- davemaoite (CaSiO3) [Pm-3m], -1% uniaxial strain parallel to [001]: MACE-MPA-0+D3(BJ) (machine-learned potential) lowest optical phonon at the zone centre (negative if imaginary) 239.2 cm⁻¹
- Ga4AlAs3Sb2 [R3m], -1.2% biaxial strain in the (10-10) plane: r²SCAN volume 24.7 Å³ per atom
- Al3B2As5 [Imm2]: HSE lowest optical phonon at the zone centre (negative if imaginary) 81.55 cm⁻¹
- Sc4La3BiO12 [P1]: MACE-MPA-0 (machine-learned potential) bulk modulus 120 GPa
- La2InGe [Fm-3m]: rMS-RPBEl theoretical band gap 0.00 eV
- CuSnO2 [P6_3/mmc]: DFT-LDA (remark: doubtful) formation energy -0.81 eV per atom
- BSi2P [I-42d]: PET-MAD-S 1.6+D3(BJ) (machine-learned potential) bulk modulus 129 GPa
- ZrMo5C6 [P4/mmm]: PET-MAD-S 1.6 (machine-learned potential) volume 10.8 Å³ per atom